First-principles data

HfO$_2$ [Pca2$_1$], oxygen divacancy ($\mathrm{V_{O}}$–$\mathrm{V_{O}}$), charge +1, spin 1/2, on the O site with 3 Hf at a mean 2.10 Å and the O site with 4 Hf at a mean 2.18 Å, about C1 symmetry, nucleus: Hf with 5 O at 2.01 to 2.20 Å, 3.92 Å from the atom with the most spin
functional: PBEsol on HSE06 geometries
remark: hardly checked against measurements for such a metal; the electron may be partly the host's own; the orbital term is left out, and may be large; the isotropic part lacks core polarization
isotropic hyperfine coupling constant of ¹⁷⁷Hf: -12.3 MHz
¹⁷⁷Hf anisotropic hyperfine parameter b (A∥ = a + 2b): 6.72 MHz